Computed values

* borophosphosilicate glass with three B and two P to 14 Si (modelled as Si28B6P4O75), reaction B-O + H2 → B-H + H-O of one molecule with one B-O bond, at one 1.35 Å bond picked as typical, with the attacked B bonded to 3 O, and the leaving O to 1 B and 1 Si at an angle of 149° to the bond: rev-vdW-DF2 on r2SCAN+rVV10 geometries (remark: not checked against measurements; the glass is a bond-switching model) energy of the molecule beside the bond before it reacts (relative to the free gas and the empty glass) -0.06 eV
* the aqueous cleavage of the Si-O bond of Si(C2H5)(OH)2-OSiH3 (a cluster model of a low-k film or a silane's monolayer) by H3PO4, 3 further explicit waters, etchant at 1 mol/L, associative path: PBE0-D3(BJ)/SMD//B3LYP-D4 (remark: this method missed its lab check) Gibbs energy barrier at 25 °C (largest rise from the reactants or any minimum reached first) 77.5 kJ/mol, log10 of the Eyring rate per bond in s⁻¹ (25 °C, 1 mol/L of etchant) -0.8
* bare Ru(0001), band of the symmetric Ru-O stretch of OH bonded to three Ru (mixed with the skeletal bend at Ru bonded to O and 9 Ru; one mode per cell) at the reacting site after the step H2O → OH* + H* (H2O dissociates at a bond to H), 1.0 nm² cell: GGA-PBEsol (remark: the product may have lower forms) mean length of the stretching bonds 2.154 Å
* the coincidence interface of Cu(111) with C-terminated 3C-SiC(-1-1-1), matched at 13:9 surface cells, rotated by 13.9°, SiC strained by -1.4% and -1.4%: r2SCAN meta-GGA (remark: an idealized interface) lowest formation energy of an interfacial Cu vacancy (against bulk Cu) 0.57 eV, lowest formation energy of an interfacial Cu interstitial (against bulk Cu) 2.75 eV
* decomposition of adsorbed Al(CH3)F to adsorbed AlF and adsorbed CH3 on the Mo(321) surface: rev-vdW-DF2 (remark: this method puts whole depositions too far uphill) reaction energy (each species adsorbed separately) -0.59 eV
* a single Ir adatom on W(211): RPBE (remark: the same calculation in r2SCAN+rVV10 missed its lab check on barriers) hopping diffusion barrier in the easiest direction 0.611 eV, hopping diffusion barrier in the second easiest direction 1.209 eV, barrier for exchange with a surface atom 1.702 eV
* Sn on Ga's site with added F near the interface of amorphous Al2O3 on amorphous InGaZnO4, 0.6 Å into the amorphous InGaZnO4 from interface 1: HSE06 hybrid DFT (remark: one site in one model; a metastable level; includes a wider rearrangement of the stack; this method missed its lab check) transition level above valence band of amorphous InGaZnO4 (+2/+1) 1.41 eV
* gaseous SiF(OH), name: fluoro(hydroxo)silicon: B2GP-PLYP-D3(BJ)//ωB97X-D3(BJ) (remark: not checked against measurements) vertical ionization energy 10.41 eV, adiabatic ionization energy 9.77 eV
* Mg-substituted polar orthorhombic ZrO2 with Mg on 6.25% of cation sites and 3.12% of the O sites vacant to compensate it, zero pressure, single Zr30Mg2O62 SQS realization, uniform (no nucleation or domain walls) switching via Pbcm with through-plane O displacement past the cations: HSE06 on r2SCAN+rVV10 geometries theoretical band gap (at the transition state) 4.90 eV
* low-density amorphous InGaZnO4 (4.75 g/cm³), O atom (bonded to 1 In, 2 Ga and 1 Zn; to 1 In, 1 Ga and 1 Zn without the defect; 2.94 Å from the defect) at interstitial H (charge -1; as H on metal; nearest metals In at 1.7 Å, Zn at 3.2 Å, Ga at 3.4 Å, Ga at 3.7 Å and Zn at 3.8 Å): LAK on r2SCAN geometries (remark: such values missed their lab check; a learned potential made the glass; usually not the lowest form at this charge; the sign means little, as η is near 1) quadrupole coupling C_Q of ¹⁷O -2.82 MHz
* structurally distorted (100)-oriented cubic TaN with a bare surface, surface Ta atom (bonded to 5 N, and to S of the adsorbate; 0.6 Å below the adsorbate-free surface's top heavy atom) beside intact adsorbed EtSH, θ = 0.65 nm⁻²: r2SCAN+rVV10 (remark: the thin slab distorts; the surface is metastable, as it has a lower form) shortest bond length Ta-N 2.19 Å, longest bond length Ta-N 2.28 Å, bond length Ta-S (to the adsorbate) 2.62 Å
* formation of RuH(O)3(BH2O) from RuO4 and BH3 via gas-phase addition: CCSD(T)//ωB97X-D3(BJ) (remark: not checked against measurements; a species has a lower, rearranged form) reaction enthalpy at 298 K -70.4 kJ/mol
* W(001)/orthorhombic Hf0.5Zr0.5O2/W(001) stack with 6.0 extra O atoms per nm², O atom (bonded to 1 W at 1.85 Å and 1 Hf at 1.96 Å with an angle of 126°; 1.5 Å into the orthorhombic Hf0.5Zr0.5O2 from the electrode's outer plane that the polarization points away from) in a stack: r2SCAN ΔSCF (remark: atoms' shifts narrowly missed their lab check; one small model of the interface; the stack has a lower, rebuilt form; the oxide's binding energies are probably too high) core-level O 1s binding energy (from the Fermi level, calibrated to one measured line) 530.11 eV
* reaction Al(EtCp)(CH3)* → Al(EtCp)* + CH3* on Al/Co-terminated CoAl(110): rev-vdW-DF2 (remark: this method missed its lab check; a much lower path may exist) activation barrier from the adsorbed reactant 1.43 eV
* Li-Hf co-doped wurtzite AlN with 2.08% Li and 4.17% Hf on the cation sites, fully relaxed Al45Hf2LiN48 supercell, one special quasi-random structure: r2SCAN meta-GGA (remark: the same calculation in r2SCAN+rVV10 missed its lab check) electromechanical coupling kt² 8.5 %
* missing O atom near the interface of amorphous ZrO2 with amorphous SiO2, 2.7 Å into the amorphous ZrO2 from interface 1, total charge +1, reaction: H in the O vacancy → the vacancy + H on a nearby anion: HISS (remark: one path at one site in one model; the products have a lower arrangement; not checked against measurements) reverse barrier 0.37 eV, reaction energy (final less initial state) 2.67 eV